Within HSE06, a (11-20)-oriented surface of SrNiTeO6 in P312, #149 (5.0 Å thick) is found to have a conduction band minimum below the vacuum level of 4.92 eV.
Within r2SCAN+rVV10, Pb5Se2Te3 in I4/mmm, #139 (remark: doubtful: it includes the strain energy of another functional's geometry) is found to have a formation enthalpy of -0.56 eV atom⁻¹.
Within r2SCAN, a neutral Sr vacancy (next to 3 La, 12 Pt and 1 Sr) in Sr3LaPt8 in Cm (36-atom cell) is found to have an average DOS within approximately ±0.4 eV of the Fermi level of 0.552 states/eV per atom.
Within WC, the (11-20) surface of Ba2NH in P-3m1 (7.7 Å film) is found to have a VBM depth below vacuum of 1.60 eV.
Within PBEsol, Zr2VN2 in C2/m, #12 (remark: without LO-TO splitting) is found to have a highest-frequency Γ mode without LO–TO splitting of 643 cm^-1.
Within r2SCAN, a (110)-oriented surface of Zr2NbIn in P4/mmm, #123 (9.9 Å thick) is found to have an average DOS within approximately ±0.2 eV of the Fermi level of 1.247 states/eV per atom.
A freestanding sheet of PdSe6I2 in P-1, #2 (3-layer slab) was studied in LDA, where its VBM depth below vacuum equals 5.55 eV.
Lead replacing aluminum (PbAl) in PtAuAl4 in P4/mmm, #123 (substituted fraction x = 1/16) was studied in SCAN, where its average DOS within approximately ±0.4 eV of the Fermi level equals 0.345 states/eV per atom.